{"compound": "4H-carborundum", "system": "nearest-neighbor Mg_Si–Mg_Si pair, 4H polytype, charge 0, spin 2, on the hexagonal site of Si and the quasi-cubic site of Si, about C1 symmetry, nucleus: C with 3 Si at 1.82 to 1.84 Å and 1 Mg at 2.08 Å, 3.21 Å from the atom with the most spin", "method": "r2SCAN on HSE06 geometries", "remark": "a state with opposed spins is lower; the ground state is unsure; in a test radical the isotropic part was over 25% off the all-electron value", "A_iso(¹³C) [MHz]": 8.96, "¹³C anisotropic hyperfine parameter b (A∥ = a + 2b) [MHz]": 4.54}
{"compound": "cubic diamond (carbon)", "system": "Ru_C defect, charge -1, spin 1/2, about C3v symmetry, nucleus: C with 4 C at 1.52 to 1.55 Å, 4.03 Å from the atom with the most spin, mean of 3 alike", "method": "PBEsol on HSE06 geometries", "A_iso(¹³C) [MHz]": 18.0, "¹³C anisotropic hyperfine parameter b (A∥ = a + 2b) [MHz]": 1.02, "spin density integrated over the atom's Voronoi cell [electrons]": 0.010}